Crystal, System, Method, Remark, Atoms-in-molecules (AIM) charge on the Y undergoing attack [e], net atomic charge of the leaving O from Bader analysis [e]
amorphous phase of Y₂O₃, "reaction Y-O + HF → Y-F + H-O of one molecule with one Y-O bond, at one 2.19 Å bond picked as typical, with the attacked Y bonded to 6 O, and the leaving O to 4 Y at angles of 107°, 110° and 133° to the bond, before the molecule comes", r²SCAN+rVV10, a learned potential made the glass, 2.15, -1.43
amorphous phase of Y₂Si₂O₇, "reaction Y-O + HF → Y-F + H-O of one molecule with one Y-O bond, at one 2.44 Å bond picked as typical, with the attacked Y bonded to 7 O, and the leaving O to 1 Si and 2 Y at angles of 102° and 136° to the bond, before the molecule comes", r²SCAN+rVV10, a learned potential made the glass, 2.30, -1.56